Calculated properties

1. Li5CuO4 [#12]: PBEsol (remark: doubtful) hole effective mass (harmonic mean over directions) 3.173 mₑ
2. In2AsPS6 [#44]: PBEsol hole effective mass (harmonic mean over directions) 0.686 mₑ, ΔE_mix vs. Immm InPS3 and Immm InAsS3 1.400 meV/atom
3. CuBSSe [#24]: r²SCAN+D3(BJ) (remark: doubtful) hole effective mass (harmonic mean over directions) 0.677 mₑ
4. ordered Mg0.4Cd0.4Hg0.2Te [#44]: r2SCAN hole effective mass (harmonic mean over directions) 0.283 mₑ
5. SrGeF6 [#225]: HISS (remark: doubtful) hole effective mass (harmonic mean over directions) 6.403 mₑ
6. Ba2SrLu2O5Te [#139]: PBEsol (remark: doubtful) hole effective mass (harmonic mean over directions) 0.623 mₑ
7. TeSe2 [#166], free-standing 2D crystal, 1 layer thick: rVV10 hole effective mass (harmonic mean over directions) 0.668 mₑ
8. YSI [#59], free-standing 2D crystal, 1 layer thick: r²SCAN+D3(BJ) hole effective mass (harmonic mean over directions) 0.474 mₑ
9. Ba6Au3Sb2As [#71]: MGGAC (remark: doubtful) hole effective mass (harmonic mean over directions) 0.499 mₑ
10. PbSnTe2 [#38], free-standing 2D crystal, 1 layer thick: rev-vdW-DF2 hole effective mass (harmonic mean over directions) 0.091 mₑ
11. Sb4TeSe3Br4 [P3m1]: rVV10 hole effective mass (harmonic mean over directions) 0.577 mₑ, polycrystalline shear modulus in the Voigt-Reuss-Hill approximation 13.56 GPa, E_VRH 34.79 GPa, single-crystal elastic constant C11 57.81 GPa, single-crystal elastic constant C12 18.69 GPa, single-crystal elastic constant C13 16.33 GPa
12. AgBO2 [#15]: r²SCAN-L hole effective mass (harmonic mean over directions) 1.740 mₑ
13. Sn2InSbTe5 [Cmc21]: r²SCAN+rVV10 hole effective mass (harmonic mean over directions) 0.336 mₑ
14. Be2Zn3SSe4 [#119]: HLE16 hole effective mass (harmonic mean over directions) 0.538 mₑ
15. ordered W0.8Mo0.2S1.4Se0.6 [#8]: r²SCAN+D3(BJ) hole effective mass (harmonic mean over directions) 0.730 mₑ
16. BaPtO3 [#186]: TPSS (remark: doubtful) hole effective mass (harmonic mean over directions) 2.588 mₑ
17. ordered Cs0.5Rb0.5K2OCl [#83]: r²SCAN-L (remark: doubtful) hole effective mass (harmonic mean over directions) 1.002 mₑ
18. CaZrGe2O7 [C2]: PBEsol (remark: doubtful) hole effective mass (harmonic mean over directions) 2.122 mₑ
19. ordered SrYCuSe0.5S0.5Te2 [#38]: MVS hole effective mass (harmonic mean over directions) 0.457 mₑ
20. Tl2PtCl4Br2 [#139]: r2SCAN hole effective mass (harmonic mean over directions) 1.141 mₑ
21. Cu2SiSe3 [Cmc21]: r2SCAN hole effective mass (harmonic mean over directions) 0.661 mₑ
22. ordered Hf0.75Zr0.25S0.5Se1.5 [#6], free-standing 2D crystal, 2 ML: LDA hole effective mass (harmonic mean over directions) 0.175 mₑ
23. Ga8P2As4BiSb [#121]: r2SCAN hole effective mass (harmonic mean over directions) 0.081 mₑ, ΔE_mix vs. P-4m2 Ga4PAs2Sb and P-4m2 Ga4PAs2Bi 0.679 meV/atom
24. AgMnBr3 [#12]: HISS hole effective mass (harmonic mean over directions) 1.075 mₑ, max. atomic spin moment m_s 4.709 μB